Calculated properties

DFT-PBEsol run on SrCaO4 in C2 finished: m_e* = 1.16 m_e
Stillinger-Weber (force field) run on Zn2Cd3S3Te2 in C2 finished: compression modulus = 62 GPa
DFT-PBEsol run on Nb5Ni in Cmmm, (001) biaxial strain, ε = +2% finished: density of states within about 0.2 eV of the Fermi energy = 1.032 states/eV per atom, strain energy = 10.94 meV per atom, avg. in-plane stress (+ = tension) = 5.103 GPa
DFT-r2SCAN run on MgCu2Ga in C2/m finished: V/N = 14 Å³ per atom
DFT-r2SCAN run on CaSi2Al2 in P4/nmm finished: density of states within about 0.2 eV of the Fermi energy = 0.340 states/eV per atom
DFT-r2SCAN run on Rb2SnCd2Te4 in C2/m finished: softest optical mode frequency at q = 0 (negative if unstable) = 20.80 cm⁻¹, relative permittivity ε_r (electronic contribution, averaged over directions) = 7.095, static refractive index n(0) averaged over directions = 2.664
HSE03 run on RuS2 in Pnnm finished: calculated smallest valence-to-conduction band gap at the same k-point = 2.575 eV; vs observed: RuS2 (Pa-3): smallest direct gap 1.85 eV
BEEF-vdW run on Ca8N2Bi2TeSe in Amm2 finished: formation energy from the elements = -1.2 eV/atom
DFT-PBEsol run on InAl3P2Sb2 in Cm finished: V/N = 26 Å³ per atom
mBEEF run on B2 PdIn finished: density of states within about 0.2 eV of the Fermi energy = 0.307 states/eV per atom, avg. Fermi velocity v_F = 11.21 10⁵ m/s
DFT-r2SCAN run on Mg5S2Te3 in I-4m2, +1.8% shear, axes [110] and [001] finished: mean distance to the closest neighbouring atom = 2.631 Å, minimum first-shell distance around Mg = 2.487 Å, longest Mg bond length in the first coordination shell = 2.780 Å
DFT-r2SCAN run on Ti2Nb4N3 in Cm finished: V/N = 13 Å³ per atom
Hartree-Fock run on In4Al2N3P3 in C222 finished: calculated energy band gap = 5.5 eV
DD-RSH-CAM run on ScIn2N3 in Imm2 finished: calculated smallest valence-to-conduction band gap at the same k-point = 2.252 eV
DFT-PBEsol run on rock salt SnTe in Fm-3m (remark: doubtful: the k-mesh, or the interpolation on it, may be too coarse; without LO-TO splitting) finished: maximum zone-center phonon frequency (no LO-TO splitting) = 27 cm⁻¹; vs observed: zone-centre TO phonon 25.8 cm⁻¹ (rock salt, 4 K)
r2SCAN+rVV10 run on NiZnGaAl in F-43m finished: V/N = 13 Å³ per atom